Computed values

compound, space group, system, method, result
orthorhombic osmium diboride, -, (001)-plane biaxial strain: +2%, TPSS, "density of states within about 0.2 eV of the Fermi level 0.210 states/eV per atom; energy relative to the unstrained cell 14.57 meV/atom; mean in-plane stress, positive in tension 12.41 GPa"
SrAg2GaGe, "Imm2, No. 44", -, HSE06, density of states within about 0.2 eV of the Fermi level 0.333 states/eV per atom